MnIn2S2Se2 (Cm) / LDA / DOS within ~0.4 eV of EF 0.172 states/eV per atom / largest atomic spin magnetic moment 4.261 Bohr magnetons
Mg15Y (P-6m2), Cu_Mg (site 1 of 5), 1 in every 45 substituted / LDA / DOS within ~0.4 eV of EF 0.422 states/eV per atom
MgYCu (P-62m), Lu substituting for Y, 16.7% Lu / r²SCAN+SOC / DOS within ~0.4 eV of EF 0.763 states/eV per atom
AgRh5Se8 (F-43m) / GGA-PBEsol / DOS within ~0.4 eV of EF 0.545 states/eV per atom
MgRh2Ni (I-4m2), neutral V_Rh (site 2 of 2), cell size N_atoms = 32 / GGA-PBEsol (remark: doubtful: the average over energy may be far from the value at the Fermi level itself, and can even change the other way) / DOS within ~0.4 eV of EF 1.119 states/eV per atom
TaNbCN (P3m1), neutral V_C (site 3 of 3), cell size N_atoms = 48 / r²SCAN+SOC / DOS within ~0.4 eV of EF 0.365 states/eV per atom
hexagonal Cu3P, As_P, 1 in every 6 substituted / HSE06 / DOS within ~0.4 eV of EF 0.073 states/eV per atom
La6CoSn2 (P-62m) / AM05+SOC / DOS within ~0.4 eV of EF 1.211 states/eV per atom